Simulation summary

## Sr3MgCdAs2Se2 [P2/m, #10]
a fit to the RPA's screening (on r²SCAN's bands) results
inverse range of the screening: 1.19 Å⁻¹

## Al4SbSiTe3 [C2/m]
a fit to the RPA's screening (on r²SCAN's bands) results
inverse range of the screening: 1.13 Å⁻¹

## NaLaTi2O6 [C2/m, #12]
a fit to the RPA's screening (on r²SCAN's bands) results
inverse range of the screening: 1.40 Å⁻¹

## Ag3InF6 [P-31c, #163]
a fit to the RPA's screening (on r²SCAN's bands) results
inverse range of the screening: 1.40 Å⁻¹

## chalcopyrite LiGaTe2
a fit to the RPA's screening (on r²SCAN's bands) results
inverse range of the screening: 1.11 Å⁻¹

## Sc2WO6 [P321, #150]
a fit to the RPA's screening (on r²SCAN's bands) results
inverse range of the screening: 1.42 Å⁻¹

## Na2HfGeO5 [P21/c, #14]
a fit to the RPA's screening (on r²SCAN's bands) results
inverse range of the screening: 1.32 Å⁻¹

## MgCd2Se2S [Cmc21, #36]
a fit to the RPA's screening (on r²SCAN's bands) results
inverse range of the screening: 1.18 Å⁻¹

## La2MgSiO6 [R-3, #148]
a fit to the RPA's screening (on r²SCAN's bands) results
inverse range of the screening: 1.50 Å⁻¹

## GeSiSe4 [P21]
a fit to the RPA's screening (on r²SCAN's bands) results
inverse range of the screening: 1.18 Å⁻¹

## Rb3Sr2TaO6 [C2/m, #12]
a fit to the RPA's screening (on r²SCAN's bands) results
inverse range of the screening: 1.37 Å⁻¹

## Li3Ca2PN4 [P21, #4]
a fit to the RPA's screening (on r²SCAN's bands) results
inverse range of the screening: 1.35 Å⁻¹

## In2AlAs3 [Cc, #9]
a fit to the RPA's screening (on r²SCAN's bands) results
inverse range of the screening: 1.16 Å⁻¹

## Ca2SiSe4 [Pnma, #62]
a fit to the RPA's screening (on r²SCAN's bands) results
inverse range of the screening: 1.18 Å⁻¹

## Rb3TlF4 [Pm-3m, #221]
a fit to the RPA's screening (on r²SCAN's bands) results
inverse range of the screening: 1.29 Å⁻¹

## Cd4TeSeS2 [I-42m, #121]
a fit to the RPA's screening (on r²SCAN's bands) results
inverse range of the screening: 1.18 Å⁻¹